First-principles data

Ta4W3Mo4 (110) surface (C2/m, No. 12), film thickness 8.9 Å / SG4 / E_vac − EF 4.43 eV
BaAuSn, film with its surfaces parallel to the (100) planes, roughly 10 angstroms thick, using the ordered phase's crystallographic axes / HSE06 hybrid DFT (remark: doubtful: this k-mesh is coarse for a metal) / E_vac − EF 3.03 eV
Ru3Al2B2 (100) surface (Cmmm, No. 65), film thickness 4.5 Å / DFT (PBEsol) / E_vac − EF 4.62 eV
AuCu3-type uranium trialuminide (111) surface, film thickness 12.2 Å / MS-PBEl (remark: not the ground state; doubtful) / E_vac − EF 3.50 eV
Co2Al (100) surface (Cmmm, No. 65), film thickness 8.0 Å / r2SCAN meta-GGA (remark: doubtful) / E_vac − EF 4.79 eV
NiAs-type palladium monotelluride (10-10) surface, film thickness 3.6 Å / DFT (PBEsol) / E_vac − EF 4.66 eV
AlSnS2 (11-20) surface (R-3m, No. 166), film thickness 3.5 Å / BLYP / E_vac − EF 4.70 eV
Ta (Im-3m), (001) surface, 14.8 Å film / HSE06 hybrid DFT / E_vac − EF 3.73 eV; vs experiment: work function 4.15 eV (single crystal, (001) face)
NbRuCo (11-20) surface (P63/mmc, No. 194), film thickness 8.4 Å / r2SCAN meta-GGA / E_vac − EF 4.67 eV
LaRhGa (10-10) surface (P-62m, No. 189), film thickness 12.3 Å / HSE06 hybrid DFT / E_vac − EF 2.50 eV
Sc4Ru3Co (100) surface (I4/mmm, No. 139), film thickness 6.7 Å / HSE06 hybrid DFT (remark: doubtful) / E_vac − EF 4.00 eV
PdNi5 (10-10) surface (P-3m1, No. 164), film thickness 6.6 Å / r2SCAN+rVV10 / E_vac − EF 4.75 eV
Rh2CoCu2Al5 (010) surface (Amm2, No. 38), film thickness 6.3 Å / HSE06 hybrid DFT (remark: doubtful) / E_vac − EF 4.73 eV
MnFe3Co2 (010) surface (Cmmm, No. 65), film thickness 17.9 Å / r2SCAN meta-GGA / E_vac − EF 4.76 eV
MoCoP (100) surface (Pnma, No. 62), film thickness 11.5 Å / DFT (PBEsol) / E_vac − EF 4.97 eV
NbVC (010) surface (C2/m, No. 12), film thickness 4.5 Å / HSE06 hybrid DFT / E_vac − EF 3.46 eV
ordered GeSe0.5Te0.5, Br replacing Se in a sheet, doped with 25% bromine, biaxially strained in-plane by +0.75% / HSE06 hybrid DFT (remark: doubtful) / E_vac − EF 3.14 eV
TiSe2 (R-3m), sheet, 2 layers / r2SCAN meta-GGA (remark: doubtful) / E_vac − EF 5.44 eV
ZrIn2Al (I4/mmm), (100) surface, 10.3 Å film / r2SCAN+D3(BJ) / E_vac − EF 4.24 eV
Zr5TiZn6 (010) surface (Cmmm, No. 65), film thickness 20.7 Å / HSE12 / E_vac − EF 3.99 eV
PdAgSn2, film with its surfaces parallel to the (11-20) planes, ~10 Å thick, outermost Sn replaced by Bi / optB88-vdW / E_vac − EF 4.49 eV
Mg3Sc4Rh (110) surface (P4/mmm, No. 123), film thickness 6.9 Å / HSE06 hybrid DFT (remark: doubtful) / E_vac − EF 3.43 eV
MgAg8Sn2 (110) surface (C2/m, No. 12), film thickness 7.9 Å / HSE12s / E_vac − EF 4.15 eV
Mn2NiO8, Ru replacing Mn in a sheet, 1/6 substitution / PBEsol+U (remark: doubtful) / E_vac − EF 6.72 eV
Pd2Ni (100) surface (I4/mmm, No. 139), film thickness 5.4 Å / HSE06 hybrid DFT (remark: doubtful) / E_vac − EF 4.68 eV
SrIn5 (100) surface (Cmmm, No. 65), film thickness 9.4 Å / WC / E_vac − EF 3.39 eV
ReAl12 (Im-3), (001) surface, 11.2 Å film / DFT-LDA / E_vac − EF 4.16 eV
ZrReSe4, two-dimensional crystal / DFT (PBEsol) / E_vac − EF 5.27 eV
Y5RuAg4, (101) film, about 10 Å thick (on the ordered crystal's own axes), with Au for the outermost Ag / DFT (PBEsol) / E_vac − EF 3.54 eV
Au4InSnSb2 (100) surface (I4/mmm, No. 139), film thickness 5.6 Å / MS-B86bl / E_vac − EF 4.31 eV
TiNb4Ge3 (101) surface (I4/mcm, No. 140), film thickness 11.2 Å / HSE06 hybrid DFT / E_vac − EF 4.09 eV
Ba2Zn (101) surface (I4/mcm, No. 140), film thickness 8.2 Å / DFT-LDA / E_vac − EF 1.06 eV